Calculated properties

* dissociation of adsorbed BCl into adsorbed B and Cl on Ir(111): RPBE//rev-vdW-DF2 (remark: not checked against measurements) energy of reaction with all species adsorbed separately 0.99 eV
* melt-quenched amorphous InGaZnO₄ (quench rate 270 K/ps), O atom (neighbours Zn at 2.05 Å (which has 4 O), In at 2.13 Å (5 O), In at 2.14 Å (5 O), In at 2.24 Å (5 O)), defect-free, quenched sample 8: DFT-r2SCAN (remark: not checked against measurements; a learned potential made the glass) O 1s binding energy shift without final-state effects, relative to the O average in the defect-free film 0.86 eV